| Formula | Symmetry | Theory | Result |
|---|---|---|---|
| La₂Au₇Al₃ | P2/m | r2SCAN | unscreened plasma energy of free electrons 4.67 eV; least unscreened plasma energy over polarisations 4.27 eV; lowest plasmon 11.13 eV; plasmonic quality −ε1/ε2 at 633 nm 0.54; sunlight absorbed by an opaque piece 35 %; daylight through a 10 nm film 36 % |
| LaCo₂Ga₂B | P4/mmm | r2SCAN | formation energy -0.4 eV per atom |
| potassium tetrathiomolybdate (K₂MoS₄) | Pnma | r2SCAN+rVV10 | field gradient Vzz (Mo) 1.67 ×10²¹ V/m²; field gradient's asymmetry (Mo) 0.34; quadrupole coupling size (Mo) 0.891 MHz; highest NQR line (Mo) 0.261 MHz |
| Na₂PtBr₅ | Cmcm | r2SCAN+rVV10 | states at the Fermi level 0.062 per eV per atom |
| YMg2Au2 | P21/m | r2SCAN | mean Bader basin volume (Y) 16.4 Å³; mean Bader basin volume (Mg) 7.5 Å³; mean Bader basin volume (Au) 36.9 Å³ |
| SrCu6Sb4 | P-6 | r2SCAN | electrons per atom (filled shells, Cu 3d) 9.8; band centre from the Fermi level (filled shells, Cu 3d) -3.37 eV; electrons per atom (filled shells, Sb 5s) 1.8; band centre from the Fermi level (filled shells, Sb 5s) -9.70 eV; electrons per atom (filled shells, Sb 5p) 3.9; band centre from the Fermi level (filled shells, Sb 5p) -3.63 eV |
| MoFeSi | Pnma | r2SCAN | field gradient Vzz (Mo) 2.29 ×10²¹ V/m²; field gradient's asymmetry (Mo) 0.73; quadrupole coupling size (Mo) 1.22 MHz; highest NQR line (Mo) 0.337 MHz; field gradient Vzz (Fe) -1.08 ×10²¹ V/m²; field gradient's asymmetry (Fe) 0.92 |
| Na8Sn4O11 | P1 | r2SCAN | electrons per atom (filled shells, Sn 5s) 0.8; band centre from the valence band top (filled shells, Sn 5s) -7.46 eV; electrons per atom (filled shells, Sn 5p) 1.1; band centre from the valence band top (filled shells, Sn 5p) -4.75 eV; electrons per atom (filled shells, O 2p) 5.1; band centre from the valence band top (filled shells, O 2p) -3.52 eV |